Task: estimate the r2SCAN result for TaRuPt2 (space group P4/mmm).
Answer: unit-cell parameter a 3.861 Å and c-axis length 4.053 Å

Task: estimate the r2SCAN result for the (010) surface of Pb4S3Se (space group Pmmn) (9.0 Å film).
Answer: E_vac − E_VBM 4.64 eV

Q: What does HISS give for CoFeNiO4 (space group Imma)?
A: The theoretical maximum bandgap in the neighbourhood of the Fermi energy is 3.023 eV, the theoretical E_LUMO − E_HOMO is 3.023 eV and the max. atomic spin moment m_s is 4.051 μB.

Task: estimate the PBEsol result for MnVFe16Pd6 (space group Fmmm) (remark: doubtful).
Answer: density 9.145 g/cm3, mean nearest-neighbor separation 2.567 Å, unit-cell parameter a 7.393 Å, b-axis lattice constant 7.430 Å, c-axis length 21.66 Å and average distance from Mn to its 14 nearest neighbors 2.753 Å

Q: What does LDA give for a Hg3STe2(100) slab (space group Imm2) (6.7 Å film)?
A: The electron affinity χ is 4.29 eV.

Q: What does r²SCAN+D4 give for a carbon dopant on a nitrogen site (CN) (site 2 of 4) in In2AlN3 (space group R3) (1 in 24)?
A: The total spin moment per cell is 1 μB and the max. atomic spin moment m_s is 0.328 μB.

Task: estimate the BEEF-vdW result for a magnesium dopant on a gold site (MgAu) in CuPd6AuSn4 (space group P-3m1) (1 in 4).
Answer: density of electronic states g(E) within roughly 0.4 eV on either side of the Fermi level 0.334 states/eV per atom

Task: estimate the SevenNet-l3i5 (machine-learned potential) result for BaLaAu4 (space group I-4m2).
Answer: formation energy from the elements -0.70 eV per atom

Task: estimate the r²SCAN+rVV10 result for K substituting for Ba in NaBa3RuO6 (space group R-3c) (1 in 12) (remark: not the ground state).
Answer: total spin moment per cell 11 μB and max. atomic spin moment m_s 1.629 μB

Q: What does PET-MAD-S 1.6+D3(BJ) (machine-learned potential) give for Ga8SeS7 (space group Cm)?
A: The bulk modulus K is 38 GPa.

Q: What does rVV10 give for an iridium dopant on a gallium site (IrGa) in beta-GaSe (1 in 16) (remark: doubtful)?
A: The total spin moment per cell is 0.221 μB and the max. atomic spin moment m_s is 0.121 μB.

Task: estimate the r²SCAN+D3(BJ)-ATM result for a neutral vacancy on the calcium sublattice (VCa) (next to 5 Ag, 6 Ca and 3 Rh) in Ca4RhAg3 (space group R-3m) (32-atom cell).
Answer: density of electronic states g(E) within roughly 0.4 eV on either side of the Fermi level 0.427 states/eV per atom

Task: estimate the r²SCAN+SOC result for a neutral palladium antisite on the silver site (PdAg) in PdAgF4 (space group P2_1/c) (24-atom cell, from the pure elements) (remark: doubtful: it includes the strain energy of another functional's geometry).
Answer: defect formation enthalpy ΔH_f 0.73 eV

Q: What does r²SCAN+SOC give for S substituting for Se in In3Se4 (space group P-43m) (1 in 16) (remark: doubtful: it includes the strain energy of another functional's geometry)?
A: The substitution energy E_sub is -0.05 eV.

Q: What does HSEsol+SOC give for a boron dopant on a carbon site (BC) (site 3 of 5) in Nb2Si3C5 (space group P3m1) (1 in 20)?
A: The density of electronic states g(E) within roughly 0.4 eV on either side of the Fermi level is 0.250 states/eV per atom.

Task: estimate the MS-B86bl result for a neutral vacancy on the tin sublattice (VSn) in WSn3S4Se4 (space group R3m) (48-atom cell, from the pure elements) (remark: doubtful: it includes the strain energy of another functional's geometry).
Answer: defect formation enthalpy ΔH_f 2.07 eV

Q: What does HSE06 give for the (001) surface of Ti2W2C3 (space group C2/m) (10.3 Å film)?
A: The work function is 3.99 eV.

Task: estimate the PBEsol result for a neutral Fe-on-Rh antisite in Fe2RhAu (space group P4/mmm) (32-atom cell).
Answer: average outward relaxation of the first-neighbor shell around the defect -0.018 Å and largest displacement of a host atom 0.027 Å

Q: What does PBEsol give for Mg2AlIn3Te8 (space group C2)?
A: The volume per atom is 33.8 Å3/atom.

Task: estimate the r2SCAN result for Cs2TaCl6 (space group P-3m1).
Answer: density of electronic states g(E) within roughly 0.4 eV on either side of the Fermi level 0.810 states/eV per atom, shear modulus (VRH average) 8.01 GPa, E_Hill 20.48 GPa, elastic constant C11 32.43 GPa, elastic constant C12 11.72 GPa and elastic constant C13 7.16 GPa

Q: What does r²SCAN+rVV10 give for an Y3CoAl3Sn2(10-10) slab (space group P-62m) (6.2 Å film)?
A: The E_surf is 1.26 J/m^2.

Task: estimate the HSE06 result for a neutral yttrium antisite on the copper site (YCu) in CaYCu2Ge2 (space group P-3m1) (24-atom cell).
Answer: density of electronic states g(E) within roughly 0.4 eV on either side of the Fermi level 0.261 states/eV per atom

Q: What does PBEsol give for a FrLiZnPo2(100) slab (space group I-4m2) (4.6 Å film)?
A: The E_surf is 0.25 J/m^2.

Task: estimate the r2SCAN result for an In3Ga2P5(010) slab (space group Imm2) (10.1 Å film).
Answer: E_surf 0.77 J/m^2

Q: What does PBEsol give for a Hf8Sn(100) slab (space group I4/mmm) (18.9 Å film)?
A: The E_surf is 2.16 J/m^2.

Task: estimate the HSE06 result for ScInN2 (space group Pmc2_1).
Answer: theoretical energy band gap 2.80 eV

Task: estimate the PBEsol result for a HfTaVC2(11-20) slab (space group R3m) (4.7 Å film).
Answer: E_surf 3.27 J/m^2

Task: estimate the r²SCAN+rVV10 result for a manganese dopant on a cobalt site (MnCo) in Fe2CoNi9 (space group P4/mmm) (1 in 4).
Answer: density of electronic states g(E) within roughly 0.4 eV on either side of the Fermi level 0.713 states/eV per atom, spin polarization near the Fermi level -61.74 %, total spin moment per cell 59.95 μB and max. atomic spin moment m_s 3.635 μB

Task: estimate the PBEsol result for Mn substituting for Ni in V6IrNi (space group Pm-3) (1 in 4).
Answer: density of electronic states g(E) within roughly 0.4 eV on either side of the Fermi level 0.922 states/eV per atom

Q: What does WC give for TaWN (space group P4/nmm)?
A: The density of electronic states g(E) within roughly 0.4 eV on either side of the Fermi level is 0.262 states/eV per atom.

Task: estimate the PBEsol result for a hafnium dopant on a barium site (HfBa) in BaLaSi2 (space group P2_1/m) (1 in 8).
Answer: substitution energy E_sub 1.52 eV

Q: What does r2SCAN give for Ti5SiO12 (space group P1) (remark: doubtful)?
A: The harmonic average of the effective mass of holes over crystal directions is 2.580 m_0.